Simulation summary

formula & symmetry & case & functional & remark & defect formation enthalpy ΔH$_f$ [eV] \\
\hline
Li$_3$HTeO$_4$ & P2$_1$/m & neutral Li antisite on the Te site, vs. pure elements, 36 atoms/cell & LDA & doubtful: it includes the strain energy of another functional's geometry & 5.47 \\
Ni$_2$Se$_3$S & - & neutral Se antisite on the Ni site (next to 2 S and 4 Se) in a sheet, vs. pure elements, 36 atoms/cell & r2SCAN & - & 1.98 \\